Calculated properties

formula, functional, n-type barrier height [eV]
SrF2 (110)/K (110) interface, r2SCAN+rVV10 with HSE06 band edges, 1.64
CaF2 (111)/TiAl (101) interface, r2SCAN+rVV10 with HSE06 band edges, 2.74